Computed values

1. Rh(211) with adsorbed SiO: RPBE//rev-vdW-DF2 (remark: the same calculation in rev-vdW-DF2 missed its lab check) E_ads (negative if bound) -3.28 eV, formation energy (gas-phase references: H2O, SiH4, H2) -1.92 eV
2. dissociation step *CHC → *CH + *C on the (10-11) facet of Ru: RPBE//rev-vdW-DF2 (remark: not checked against measurements) ΔE_rxn (species adsorbed separately) -0.96 eV
3. isolated neutral Na–Tc atom pair, lowest-lying state found, measured from the free-atom dissociation limit: scalar-relativistic ωB97M-V (remark: not checked against measurements) interaction energy at a separation of 1.1 Å 55.26 eV, interaction energy at a separation of 1.2 Å 36.86 eV, interaction energy at a separation of 1.3 Å 24.30 eV, interaction energy at a separation of 1.4 Å 15.87 eV, interaction energy at a separation of 1.5 Å 10.56 eV, interaction energy at a separation of 1.6 Å 7.221 eV
4. In2O3 in the amorphous phase, O atom (bonded to 4 In; 2.48 Å from the defect) at an O vacancy (charge +2; the missing O was bonded to 4 In; nearest metals In at 2.0 Å, In at 2.4 Å, In at 2.5 Å, In at 2.7 Å and In at 3.2 Å): r2SCAN (remark: not checked against measurements; a learned potential made the glass; includes a lasting rearrangement of the glass; without the cell's charged background, about 0.2 eV higher per unit of positive charge; with the core hole its sign may differ) O 1s binding energy shift in the initial-state approximation, relative to the O mean in the pristine film 0.44 eV, initial-state O 1s core-level binding energy shift relative to the same atom in the defect-free structure 0.73 eV
5. Ga2O3 in the amorphous phase, O atom (bonded to 3 Ga; 2.62 Å from the defect) at an O vacancy holding one H (charge +1; as H on metal; the missing O was bonded to 3 Ga; nearest metals Ga at 1.8 Å, Ga at 1.8 Å, Ga at 2.6 Å, Ga at 3.1 Å and Ga at 3.4 Å): HSE06 on r2SCAN geometries (remark: such values missed their lab check; a learned potential made the glass) C_Q (e²qQ/h) of ¹⁷O 6.77 MHz
6. reaction Ir(MeCp)(chd)(g) + 9/2 CH3CH(CH3)OH(g) → Ir(s) + 9/2 CH3C(CH3)O(g) + 6 C2H4(g), chd: 1,3-cyclohexadiene: rev-vdW-DF2 (remark: this method missed its lab check, putting depositions too far uphill) electronic energy change of the reaction, ΔE 3.86 eV, reaction Gibbs energy at 200 °C with all gaseous species at partial pressures of 1 bar -1.23 eV, reaction Gibbs energy at 300 °C with all gaseous species at partial pressures of 1 bar -2.16 eV, reaction Gibbs energy at 400 °C with all gaseous species at partial pressures of 1 bar -3.09 eV
7. gaseous TiCl4(AsH3), name: (arsine)tetrachlorotitanium: ωB97M-V//ωB97X-D3(BJ) Ti 3d character of the excess-electron orbital in the relaxed anion 75 %, Cl 3p character of the excess-electron orbital in the relaxed anion 17 %, portion of the geometry-optimised anion's extra-electron orbital falling outside the shells occupied in the free atoms 8 %, rms radius of the added electron's orbital at the anion equilibrium geometry 1.3 Å
8. amorphous Ta2O5 surface bearing 4.7 OH groups per nm², reaction [C4H12NSi]* + Ru(tmm)(CO)3 → [C4H12NSi]Ru(tmm)(CO)2* + CO (Ru(tmm)(CO)3 = tricarbonyl(trimethylenemethane)ruthenium) at a full inhibitor layer of bis(dimethylamino)dimethylsilane (bound by SiMe2(NMe2)2 + H* → SiC4H12N* + C2H7N; 3.1 per nm²), supercell area 1.27 nm², p_gas = 10 Pa: transition-state theory on HSE06-D3(BJ)//r2SCAN+rVV10 (remark: not checked against measurements; an unconfirmed saddle; one patch of a glass that a learned potential made; the slab has a lower form; with estimated vibrations) log10 of the net rate per site in s⁻¹ at 150 °C, ignoring competing reactions -18.6, log10 of the net rate per site in s⁻¹ at 250 °C, ignoring competing reactions -15.2, log10 of the net rate per site in s⁻¹ at 350 °C, ignoring competing reactions -12.9
9. OH/Si(111) (1 ML, atop), surface Si atom (bonded to O and 3 Si; 1.7 Å below the surface's top heavy atom; one of 9 alike): r2SCAN ΔSCF on r2SCAN+rVV10 geometries (remark: an idealized termination) Si 2p3/2 binding energy (referenced to the vacuum level, calibrated to one measured line) 104.40 eV, silicon 2p3/2 core-electron binding energy shift (ΔCEBE) from the same level in the substrate 0.78 eV, Si 2p3/2 core-level shift excluding final-state screening, relative to the same line of the substrate 0.39 eV, final-state term of ΔEB(Si 2p3/2) relative to the substrate peak 0.39 eV
10. trigonal LiNbO3, tungsten-on-lithium substitution: HSE06 (remark: spin-orbit coupling matters here, and is left out; less sure for a partly filled d or f shell; a charge may not be stable; the host's gap is unsure) charge-state transition level (+1/0) referenced to the VBM 4.20 eV, charge-state transition level (+1/0) under the CBM 1.03 eV, charge-state transition level (0/-1) referenced to the VBM 4.21 eV, charge-state transition level (0/-1) under the CBM 1.02 eV
11. TS1 (Si(OH)3-OSi(OH)F2 + HF, Si–O cleavage, SiO2 cluster model, aq.), 3 further explicit waters, etchant at 1 mol/L, associative path; at this point: Si-F forms and 2 H transfers: B3LYP-D4/C-PCM r(Si–O_leaving) 1.675 Å, imaginary-mode frequency νi (magnitude) 167 cm⁻¹, Si···F distance for the bond being formed 2.213 Å, ∠(forming bond, bond to LG) 179 deg
12. NbN (P-6m2), vacancy-mediated migration of silicon, substituting for Nb, as a complex with a vacant Nb site: r2SCAN (remark: not checked against measurements) vacancy–solute binding energy, positive for attraction 1.49 eV
13. SiBr2N(CH3)2(ads) → N(CH3)2(ads) + SiBr2(ads) on TaSi2(10-12) with Si termination: harmonic transition-state theory on rev-vdW-DF2 (remark: this method missed its lab check on barriers) log10 of the forward rate constant in s⁻¹ at 200 °C 5.6, log10 of the forward rate constant in s⁻¹ at 300 °C 7.0, log10 of the forward rate constant in s⁻¹ at 400 °C 7.9, lg(k_rev/s⁻¹) at 300 °C, site-normalised, unit coverages 8.5
14. near-surface diffusion of H deeper into Ni/Si-terminated NiSi(010), axes b < a < c, 1.7 H atoms/nm², from its most stable site up to 2.15 Å deep to that 2.15 to 4.3 Å deep: r2SCAN+rVV10 on rescaled rev-vdW-DF2 geometries (remark: not checked against measurements) overall barrier height excluding zero-point energy 0.32 eV
15. O vacancy with added F near the interface of amorphous HfO2 on monolayer WSe2, a-HfO2 side of interface 1, d = 2.0 Å: HISS (remark: one site in one model; includes a wider rearrangement of the stack; not checked against measurements) E_bind of F (isolated-atom reference, positive = stable against loss of the atom), same charge +1 with and without the atom 7.56 eV
16. Hf(NMe2)4 adsorbed on bare rutile SnO2(110), undissociated, 0.78 molecules/nm²: r2SCAN+rVV10 (remark: not checked against measurements; the gap nearly closes, so it's sensitive to the cell and method; depends on the slab's thickness) adsorption energy E_ads (negative = exothermic) -4.32 eV